First-principles data

Sc2C (P-3m1), La substituting for Sc, 1 in 18; r2SCAN+D3(BJ)-ATM+SOC; D(E) averaged from about 0.4 eV below to about 0.4 eV above E_F: 0.741 states/eV per atom
La3Ga6Si5Ge (R3); PET-OMat-S (machine-learned potential); formation enthalpy: -0.39 eV atom⁻¹
Fe4Ni3 (R3m); PBEsol (remark: without LO-TO splitting); highest optical phonon frequency at Γ: 334 cm^-1
tetragonal Ga2CuPd3 (P4/mmm), (110) facet, 4.4 Å film; TM; D(E) averaged from about 0.2 eV below to about 0.2 eV above E_F: 0.440 states/eV per atom
trigonal ReLi2Br6 (P-31m); rVV10 (remark: not the ground state); wavenumber of the lowest-lying optical phonon at the Brillouin zone centre (negative if imaginary): 56.28 cm^-1
orthorhombic CdCa2Sb2 (Pnma), (110) facet, 7.7 Å film; HSE06; IP: 4.20 eV
orthorhombic TiSiC2 (Pmc21); PET-MAD-S 1.6 (machine-learned potential) (remark: without LO-TO splitting); highest optical phonon frequency at Γ: 868 cm^-1
TaSnS3Se (P3m1), neutral Se vacancy, 24-atom cell; revTPSS; D(E) averaged from about 0.4 eV below to about 0.4 eV above E_F: 0.246 states/eV per atom
monoclinic Y6C2N (C2/m), (010) facet, 7.1 Å film; BEEF-vdW; vacuum work function: 3.09 eV
BiSrO3, (11-20) thin film, about 12 Å thick (on the ordered crystal's own axes); HISS; IP: 5.86 eV
damiaoite (In2Pt), hafnium dopant on a platinum site, 1 in 8; LDA; D(E) averaged from about 0.4 eV below to about 0.4 eV above E_F: 0.443 states/eV per atom
YSc5N6 (P4/mmm), Pb substituting for Sc (site 2 of 3), 1 in 20; HSE06; theoretical widest gap in the density of states around E_F: 1.018 eV; theoretical E_gap (HOMO-LUMO): 0.000 eV